Simulation summary

With DFT-r2SCAN, we obtain for tetragonal SrPd2GaAs (P4/nmm, No. 129) a states at the Fermi level of 0.63 per eV per atom.

With DFT-r2SCAN, we obtain for tetragonal YRuAsO (P4/nmm, No. 129) a colour CIELAB (L*) of 74, a colour CIELAB (a*) of -5, a colour CIELAB (b*) of 6 and a colour CIELAB (C*) of 8.

Calculations on YGeBi (Cmcm) with r²SCAN+rVV10 yield a field gradient Vzz (Y) of -1.84 ×10²¹ V/m², a field gradient's asymmetry (Y) of 0.13, a field gradient Vzz (Ge) of -9.37 ×10²¹ V/m², a field gradient's asymmetry (Ge) of 0.14, a quadrupole coupling size (Ge) of 44.4 MHz and a highest NQR line (Ge) of 7.39 MHz.

With DFT-r2SCAN, we obtain for orthorhombic Sc6Co2Sn (Immm, No. 71) a mean Bader charge (Sc) of 1.17 e, a mean Bader charge (Co) of -2.36 e and a mean Bader charge (Sn) of -2.29 e.